DFT results

The reaction Zr* + 4 F* + 3 CH4(g) → Zr vacancy + ZrF(CH3)3(g) + 3 HF(g) at a top Zr atom (originally bonded to 6 F) on (1̄11)-oriented β-ZrF₄ surface (1.80 nm² surface cell) was studied in ωB97M-V//r2SCAN+rVV10 (remark: r2SCAN+rVV10 missed its lab check on which materials etch), where its energy of the overall reaction per atom removed equals 10.03 eV.